Q: What does HSE06 give for monoclinic Au2Ca3P2Sr (space group Cm, #8)?
A: The computed band gap is 0.98 eV.

Q: What does r2SCAN give for HfTiNbPd (space group P4mm)?
A: The lattice parameter along the a axis is 3.267 Å, the c lattice constant is 6.609 Å, the mass density is 10.02 g/cm^3, the average nearest-neighbour interatomic distance is 2.810 Å and the minimum atomic pair distance r_min is 2.787 Å.

Task: estimate the r2SCAN result for orthorhombic Al2Cu4NiTi (space group Pmmm, #47).
Answer: mean density of states in a window of roughly ±0.4 eV centred on EF 0.539 states/eV per atom

Q: What does r2SCAN give for the point defect Al_Te in orthorhombic BaF4H2O2Te (space group Pmn2_1, #31) (1/4 substitution)?
A: The net magnetic moment of the simulation cell (spin only) is 1 μB and the largest atomic spin magnetic moment is 0.173 μB.

Q: What does PBEsol give for orthorhombic BrF2IRb2 (space group Cmcm, #63)?
A: The me* is 0.81 m₀.

Task: estimate the HSE06 result for hexagonal Ga2PdPtZr2(11-20) surface (space group P-6m2, #187) (11.2 Å thick).
Answer: mean density of states in a window of roughly ±0.2 eV centred on EF 0.575 states/eV per atom

Task: estimate the r2SCAN result for tetragonal NiPt(001) surface (space group I4_1/amd, #141) (7.6 Å thick).
Answer: net spin moment 0.68 μB per atom

Q: What does HISS give for the point defect V_Hf^{0} in tetragonal HfNb2Sn2Zr (space group I4mm, #107) (supercell size: 30 atoms)?
A: The mean density of states in a window of roughly ±0.4 eV centred on EF is 0.509 states/eV per atom.

Q: What does PET-OMAD-S (machine-learned potential) give for rhombohedral BiPSc2 (space group R3m, #160) (remark: without LO-TO splitting)?
A: The highest Γ-point phonon frequency is 341 cm-1.

Q: What does PBEsol give for the (100) surface of EuPtGe3 (space group I4mm) (8.9 Å film)?
A: The average nearest-neighbour interatomic distance is 2.593 Å, the height difference between the highest and lowest nuclei in the film is 7.048 Å and the minimum atomic pair distance r_min is 2.398 Å.

Q: What does HSE06 give for monoclinic Mn2O3Ra (space group C2/m, #12)?
A: The computed width of the largest electronic gap close to EF is 2.547 eV, the computed energy gap between occupied and unoccupied states is 2.547 eV and the largest atomic spin magnetic moment is 4.245 μB.

Q: What does HISS give for hexagonal As2Cr3Fe3Ge(10-10) surface (space group P-62m, #189) (15.3 Å thick) (remark: doubtful: it includes the strain energy of another functional's geometry)?
A: The surface energy is -0.04 J m⁻².

Q: What does MACE-MPA-0 (machine-learned potential) give for monoclinic AsCa4Cd2P3Zn2 (space group Pm, #6)?
A: The B0 is 48 GPa.

Q: What does rMS-RPBEl give for tetragonal AuHf(001) surface (space group P4/nmm, #129) (18.8 Å thick)?
A: The work function is 3.95 eV.

Q: What does PBEsol give for the point defect P_O (2-fold site) in rhombohedral BiHf2NaO6 (space group R3, #146) (1/18 substitution)?
A: The ΔE_sub is 6.09 eV.

Task: estimate the HISS result for monoclinic CrNi3Pt (space group C2/m, #12).
Answer: mean density of states in a window of roughly ±0.2 eV centred on EF 0.637 states/eV per atom

Q: What does HISS+SOC give for a (110)-oriented slab of CaMg3Sr2 (slab thickness of about 9 Å, indexed in the ordered cell, Ca atoms nearest the surface replaced with Ba)?
A: The work function is 2.79 eV.

Q: What does SevenNet-0 (machine-learned potential) give for orthorhombic AlNi5(001) surface (space group Pmmn, #59) (9.9 Å thick)?
A: The surface energy is 2.08 J m⁻².

Q: What does r²SCAN+SOC give for the (001) surface of PtBiS (space group P213) (12.6 Å film)?
A: The mean density of states in a window of roughly ±0.2 eV centred on EF is 0.249 states/eV per atom.

Task: estimate the SCAN+rVV10 result for orthorhombic As2CrMo(110) surface (space group Pmc2_1, #26) (14.5 Å thick) (remark: doubtful).
Answer: mean density of states in a window of roughly ±0.2 eV centred on EF 0.541 states/eV per atom, spin polarization near the Fermi level 38.66 % and largest atomic spin magnetic moment 2.721 μB

Q: What does evGW0@PBEsol give for the point defect Te_i^{0} in triclinic Pb3SeTe2 (space group P-1, #2) (supercell size: 24 atoms)?
A: The computed width of the largest electronic gap close to EF is 0.312 eV and the computed energy gap between occupied and unoccupied states is 0.312 eV.

Task: estimate the HSE06 result for orthorhombic As2Ir2Sc (space group Fmmm, #69).
Answer: mean density of states in a window of roughly ±0.4 eV centred on EF 0.427 states/eV per atom

Task: estimate the PET-OMat-S (machine-learned potential) result for monoclinic Cd3Hg2Se2Te8Zn5 (space group Pm, #6).
Answer: cell volume per atom 31.7 Å³ per atom

Q: What does HSE06 give for rhombohedral Ag3As2Cs3 (space group R-3m, #166)?
A: The computed band gap is 2.08 eV.